{"formula": "methylated amorphous SiO2 (a model of SiOCH), with 2.8 Si-CH3 and 1.4 OH per nm²", "case": "full inhibitor layer of phenol (bound by phenol → C6H5O* + H*, opening a bond of the surface), 1.45 nm² cell, 3.4 molecules per nm²", "xc": "r2SCAN+rVV10", "remark": "one patch of a glass that a learned potential made; the slab may have a lower form; this layer may not form", "highest occupied level of the slab relative to vacuum [eV]": -5.81, "conduction band minimum of the slab relative to vacuum [eV]": -1.61}
{"formula": "a-Al2O3 with a surface OH coverage of 7.2 per nm²", "case": "inhibitor layer of trimethoxy(phenyl)silane (bound by SiPh(OMe)3 + H* → SiC8H11O2* + CH4O), 1.11 nm² surface unit cell, packing density 0.9 molecules/nm²", "xc": "r2SCAN+rVV10", "remark": "one patch of a glass that a learned potential made; sensitive to the site; the slab has a lower form", "highest occupied level of the slab relative to vacuum [eV]": -6.71, "conduction band minimum of the slab relative to vacuum [eV]": -2.11}
{"formula": "(0001) surface of β-Si3N4 terminated by NH2 (6.0 nm⁻²) and NH (6.0 nm⁻²)", "case": "etch step (*N)2(*NH)Si(SH) + HF(g) → (*N)2(*NH)SiF + H2S(g) (HF replacing SH), simulation box with 1.50 nm² in-plane area", "xc": "r2SCAN+rVV10", "energy of the highest occupied state of the initial slab, referenced to vacuum [eV]": -4.55, "energy of the lowest unoccupied state of the initial slab, referenced to vacuum [eV]": -0.64, "change in outward dipole moment per cell from the initial surface to the transition state [e Å]": -0.03}
{"formula": "amorphous HfO2 after Br-for-OH substitution at 1.7 nm⁻², from an initial OH coverage of 6.7 nm⁻²", "case": "periodic surface cell, 1.20 nm² in area", "xc": "HSE06//r2SCAN+rVV10", "remark": "a rebuilt layer, which a real surface needn't reach; one patch of a glass that a learned potential made", "valence band maximum of the slab relative to vacuum [eV]": -7.09, "conduction band minimum of the slab relative to vacuum [eV]": -2.14}
{"formula": "Si(111) terminated with 1 ML H (one per top Si atom) and loaded with 0.9 HF/nm²", "case": "periodic surface cell, 1.15 nm² in area", "xc": "HSE06//r2SCAN+rVV10", "remark": "a rebuilt layer, which a real surface needn't reach; r2SCAN+rVV10 missed its lab check on level shifts", "valence band maximum of the slab relative to vacuum [eV]": -5.57, "conduction band minimum of the slab relative to vacuum [eV]": -3.81}
{"formula": "pristine (110) facet of InP", "case": "reaction AsH3(g) → AsH2* + H* (dissociative adsorption; AsH2 goes to the In atom and H to the P atom) at two bonded surface atoms (bare In and bare P), simulation box cross-sectional area: 1.47 nm2", "xc": "r2SCAN+rVV10", "remark": "its k-points omit Γ, so the gap may be too wide", "energy of the slab's highest occupied state with respect to vacuum prior to reaction [eV]": -5.61, "E_LUMO of the slab vs. vacuum (before the step) [eV]": -3.66}
{"formula": "initially bare Ge(100), with buckled dimers (p(2×2)), after adsorbing 3.1 HCl per nm²", "case": "1.28 nm² cell", "xc": "HSE06//r2SCAN+rVV10", "remark": "r2SCAN+rVV10 missed its lab check on level shifts", "valence band maximum of the slab relative to vacuum [eV]": -6.16, "conduction band minimum of the slab relative to vacuum [eV]": -4.38}
{"formula": "Si0.5Ge0.5(100)-2×1 with one F saturating the dangling bond of each dimer atom", "case": "etch step (*Ge)2(*GeF)SiF + H(g) → (*Ge)(*GeF)SiHF + *Ge• (H• breaking the Si-Ge back bond, from the Si side), at a site with one Si that starts bonded to F at 1.59, Ge at 2.38, Ge at 2.38 and Ge at 2.46 Å, whose 2.38 Å bond breaks, 1.22 nm² cell", "xc": "r2SCAN+rVV10", "remark": "its k-points omit Γ, so the gap may be too wide; one random arrangement of the alloy", "energy of the highest occupied state of the initial slab, referenced to vacuum [eV]": -7.05, "energy of the lowest unoccupied state of the initial slab, referenced to vacuum [eV]": -5.64}